Calculated properties

We ran DD-RSH-CAM on an antimony-on-germanium substitution (Sb_Ge) in orthorhombic Ba2GeS4 (Pnma) (remark: The perfect crystal gains by a distortion that a defect or a carrier set off in another calculation, so it is probably unstable at 0 K, and these numbers are for the undistorted form) and found that its charge-state transition level (+1/-1) referenced to the VBM is 2.06 eV and its charge-state transition level (+1/-1) under the CBM is 2.02 eV.

We ran HSE06 on a nitrogen-on-tin substitution (N_Sn) in tetragonal Sn2PtRuTa2 (I-42d) and found that its charge-state transition level (-1/-2) referenced to the VBM is 0.85 eV, its charge-state transition level (-1/-2) under the CBM is 0.59 eV, its charge-state transition level (-2/-3) referenced to the VBM is 1.01 eV and its charge-state transition level (-2/-3) under the CBM is 0.43 eV.

We ran r²SCAN+rVV10 with HSE06 band edges on a nitrogen-on-oxygen substitution (N_O) in tetragonal Sr4SbAsO (I4mm) (remark: further charges may be stable) and found that its PL FWHM (300 K, electron capture, initial charge 0) is 0.30 eV.

We ran r²SCAN+rVV10 with HSE06 band edges on I on Te's site in SrCa2Te3 (Immm) (site 4j at 0.5 0 0.17, in the growth that favours it most) (remark: further charges may be stable) and found that its formation energy E_f of the defect with charge +1 for a Fermi level at the top of the valence band is -2.19 eV and its formation energy E_f of the defect with charge 0 for a Fermi level at the top of the valence band is 0.10 eV.

When the (001) surface of LaRhPd (Imma) (ending in La over 2 Rh) is calculated with r²SCAN, the workfunction is 2.12 eV.

When the gallium-copper pair (Ga_Al–Cu_i) in corundum (alumina) is calculated with HSE06 (remark: the host may rearrange around Ga_Al–Cu_i(-1)), the metastable charge-state transition level (0/-1) referenced to the VBM is 6.30 eV and the metastable charge-state transition level (0/-1) under the CBM is 1.80 eV.

When a (110)-oriented cubic Cu7Si surface (Fm-3m) (a half-occupied layer of Cu termination above Cu3Si) is calculated with r²SCAN, the workfunction is 4.55 eV.

When the (111) surface of CaCTeO5 (Pbca) (ending in O over 3 O) is calculated with r²SCAN, the height of occupied surface states above the valence-band maximum (VBM) is 0.37 eV, the energy of the lowest unoccupied surface state below the CBM is 0.40 eV and the mean of the two principal surface stresses (tension positive) is 0.1 N/m.